Computed values

DFT (PBEsol) predicts that intermetallic ZrNi₂Cu [I4/mmm, no. 139] has a bulk modulus of 176 GPa.